DFT results

formula; space group; system; measured; method; result
Sc4CuIn3; Im-3m; -; -; PBE; "ρ 5.67 g/cm3; energy relative to the most stable decomposition products 56 meV per atom; crystal binding energy relative to isolated atoms 3.73 eV atom⁻¹; total density of states (TDOS) at E_F 0.96 per eV per atom"
LiNbN2; P6_3/mmc; -; -; r2SCAN; "ρ 5.00 g/cm3; energy relative to the most stable decomposition products 74 meV per atom; crystal binding energy relative to isolated atoms 5.47 eV atom⁻¹"
BeGa2O4; Pm; -; -; r2SCAN; "ρ 4.50 g/cm3; energy relative to the most stable decomposition products 78 meV per atom; crystal binding energy relative to isolated atoms 5.24 eV atom⁻¹"
NiCuAl; P-3m1; -; -; r2SCAN; "ρ 7.04 g/cm3; energy relative to the most stable decomposition products 71 meV per atom; crystal binding energy relative to isolated atoms 4.43 eV atom⁻¹; total density of states (TDOS) at E_F 0.39 per eV per atom"
Ti2TaC2; P6_3mc; -; -; r2SCAN; "ρ 8.19 g/cm3; crystal binding energy relative to isolated atoms 7.32 eV atom⁻¹; total density of states (TDOS) at E_F 0.431 per eV per atom"
K2O2; Cmce; -; density = 2.4 g/cm³; r2SCAN; "ρ 2.44 g/cm3; crystal binding energy relative to isolated atoms 3.03 eV atom⁻¹"
NaHF2; I4/m; spin polarization neglected; NaHF2 (R-3m): density = 2.14 g/cm³; PBE; "ρ 1.42 g/cm3; crystal binding energy relative to isolated atoms 3.63 eV atom⁻¹"
KTcO(PO4); C2/c; -; -; r2SCAN; "ρ 4.09 g/cm3; crystal binding energy relative to isolated atoms 5.16 eV atom⁻¹"
La3MnSb2O3; P4/nmm; -; -; r2SCAN; "ρ 6.27 g/cm3; energy relative to the most stable decomposition products 17 meV per atom; crystal binding energy relative to isolated atoms 5.72 eV atom⁻¹; total density of states (TDOS) at E_F 0.17 per eV per atom"
MnSeO4; Cmcm; -; density = 4.311 g/cm³ (α, NiSO4 type, X-ray density); r²SCAN+rVV10; "ρ 4.28 g/cm3; energy relative to the most stable decomposition products 218 meV per atom; crystal binding energy relative to isolated atoms 4.16 eV atom⁻¹"
RbPtPb3; P6_3/mmc; -; -; r²SCAN+rVV10; "ρ 9.85 g/cm3; crystal binding energy relative to isolated atoms 3.44 eV atom⁻¹; total density of states (TDOS) at E_F 0.57 per eV per atom"
Zr2CoH5; I4cm; -; -; PBE; "ρ 6.05 g/cm3; energy relative to the most stable decomposition products 53 meV per atom; crystal binding energy relative to isolated atoms 4.01 eV atom⁻¹; total density of states (TDOS) at E_F 0.34 per eV per atom"
Na2PtS2; Immm; -; -; r2SCAN; "ρ 5.09 g/cm3; energy relative to the most stable decomposition products 17 meV per atom; crystal binding energy relative to isolated atoms 3.76 eV atom⁻¹"
Cu3Au-type TiZn3; -; spin polarization neglected; -; r2SCAN; "ρ 6.95 g/cm3; crystal binding energy relative to isolated atoms 2.49 eV atom⁻¹; total density of states (TDOS) at E_F 0.74 per eV per atom"
Pb2VTcO6; P4/mbm; -; -; r2SCAN; "ρ 8.98 g/cm3; energy relative to the most stable decomposition products 69 meV per atom; crystal binding energy relative to isolated atoms 5.15 eV atom⁻¹"
CsLa2CuSe4; Cmcm; -; -; r²SCAN+rVV10; "ρ 5.48 g/cm3; energy relative to the most stable decomposition products -13 meV per atom; crystal binding energy relative to isolated atoms 4.86 eV atom⁻¹"